Simulation summary

| crystal | symmetry | case | theory | remark | result | measured |
|---|---|---|---|---|---|---|
| Ti2MoAu | P4/mmm | - | MACE-MPA-0 (machine-learned potential) | - | Hill-averaged shear modulus GH 63.19 GPa; VRH-averaged elastic modulus E 166.9 GPa; elastic modulus C11 261.4 GPa; elastic modulus C12 113.3 GPa; elastic modulus C13 105.7 GPa; elastic modulus C33 230.5 GPa | - |
| Ga2 O2 Sc5 Y1 | Amm2 | - | MACE-MPA-0 (machine-learned potential) | - | transverse acoustic velocity vT in polycrystalline form 3.537 km s⁻¹; Debye temperature from elastic constants 449.0 K | - |
| Ti3ZnAl | Cmcm | (010) surface, 10.3 Å film | vdW-DF-cx | - | vacuum work function 4.5 eV | - |
| B1 Rh2 (010) | Pnma | t_film = 5.7 Å | r2SCAN | - | avg. NN distance rNN 2.067 Å; height difference between the highest and lowest nuclei in the film 4.183 Å; minimum interatomic distance 2.043 Å | - |
| titanium dibromide (TiBr₂) | C2/m | free-standing 2D crystal, N = 3 layers | rVV10 | - | calculated Eg 0.2 eV | - |
| Ge1 Se3 Te3 Y8 | R3̄m | sulfur-on-tellurium substitution (S(Te)), 1 out of 6 | LDA | doubtful: it includes the strain energy of another functional's geometry | energy of substitution -1.5 eV | - |
| Pd5AuCu2 | I4/mmm | neutral N interstitial, 32-atom cell | PBEsol | - | average DOS within approximately ±0.4 eV of the Fermi level 0.836 states/eV per atom | - |
| Ga1 Ir1 Sc1 (101̄0) | P6̄2m | t_film = 12.1 Å | PET-OMat-S (machine-learned potential) | - | surface formation energy 1.4 J/m2 | - |
| LaLuCu2O2Se2 | P4mm | neutral O vacancy, 32-atom cell | r2SCAN | - | average outward breathing displacement of the defect's nearest neighbours 0.041 Å; max. displacement of host atoms 0.064 Å | - |
| La1 Pt2 Zn2 | P2/m | - | PBEsol | - | average DOS within approximately ±0.4 eV of the Fermi level 0.475 states/eV per atom | - |
| VNi4Al | C2/m | - | r2SCAN | - | lattice constant a 8.438 Å; cell parameter along the b axis 2.593 Å; lattice constant c 6.695 Å; volumetric mass density 7.724 g/cc; avg. NN distance rNN 2.461 Å; average bond length from Al to its 12 closest atoms 2.514 Å | - |
| Cd2 S2 Se1 Zn1 | Cm | neutral selenium vacancy defect (Vac(Se)) (site 1 of 2), simulation box of 24 atoms | r2SCAN | - | average outward breathing displacement of the defect's nearest neighbours -0.225 Å; max. displacement of host atoms 0.510 Å | - |
| Ru3Co2NiCu2 | C222 | - | r2SCAN | - | average DOS within approximately ±0.4 eV of the Fermi level 1.005 states/eV per atom; spin polarisation of the electronic states near the Fermi level -16.41 %; maximum local spin moment 1.945 μB | - |
| Ca2 Mg1 Se3 (100) | Immm | t_film = 8.1 Å | HSE06 | - | EA 2.9 eV | - |
| B1 La2 Pd6 | P3̄m1 | - | PBEsol | - | V/N 17 A^3/atom | - |
| Cd2 P4 Si1 Sn1 (100) | I4̄ | t_film = 8.6 Å | HSE06 | - | EA 3.9 eV | - |
| Ba1 Ga1 Mg1 | P4/nmm | silicon-on-gallium substitution (Si(Ga)), 1 out of 8 | optPBE-vdW | - | average DOS within approximately ±0.4 eV of the Fermi level 0.705 states/eV per atom | - |
| Ag3 Br2 Cl2 | P1̄ | sulfur-on-bromine substitution (S(Br)), 1 out of 10 | PET-MAD-S 1.6 (machine-learned potential) | - | energy of substitution 1.4 eV | - |
| As1 Si5 Y8 | I4̄ | neutral silicon vacancy defect (Vac(Si)) (site 2 of 2), simulation box of 28 atoms | r2SCAN | - | average DOS within approximately ±0.4 eV of the Fermi level 0.695 states/eV per atom | - |
| Al3 Pd1 (100) | Pnma | t_film = 6.7 Å | r2SCAN+D3(BJ) | - | vacuum work function 4.1 eV | - |
| Mg3 Nb6 O11 | P3̄m1 | zirconium-on-niobium substitution (Zr(Nb)), 1 out of 12 | r2SCAN | - | total spin magnetic moment of the cell 1 μB; maximum local spin moment 0.094 μB | - |
| Hg1 Mg2 Se5 Zn2 | I4̄m2 | - | SOGGA | - | electron band mass 0.10 m_0 | - |
| Ag1 Cd1 In1 Mg1 S4 | Cm | - | LMBJ | - | electron band mass 0.29 m_0 | - |
| 1T-cobalt diselenide | - | - | HSE06 | doubtful: it includes the strain energy of another functional's geometry | ΔHf -0.3 eV atom⁻¹ | CoSe2 (Pa-3): formation enthalpy -105.5 kJ/mol (298.15 K, selected mean of calorimetric and electrochemical cell values) |